Calculated properties

Crystal	Case	Method	Remark	Initial-state chemical shift of the O 1s binding energy from its mean in the defect-free film [eV]	O 1s BE shift (initial state only, same atom, defective minus pristine) [eV]
amorphous InGaZnO4 of low density (5.24 g/cm³)	O atom (neighbours Ga at 1.81 Å (which has 4 O), Zn at 1.93 Å (5 O), In at 2.20 Å (4 O); 2.78 Å from the defect) at interstitial H (charge -1; as H on metal; nearest metals In at 1.8 Å, In at 2.8 Å, Ga at 3.0 Å, Zn at 3.2 Å and In at 3.3 Å)	r2SCAN	not checked against measurements; a learned potential made the glass; usually not the lowest form at this charge; includes a lasting rearrangement of the glass; without the cell's charged background, about 0.2 eV higher per unit of positive charge; with the core hole its sign may differ	-0.31	-0.57